First-principles data

| Crystal | Symmetry | Theory | Theoretical bandgap energy [eV] |
|---|---|---|---|
| I8NpZn2 | C2/m | r²SCAN+rVV10 | 0.75 |